Cr2GaN (space group P63/mmc) by r2SCAN => shear modulus 111 GPa, Young's modulus 268 GPa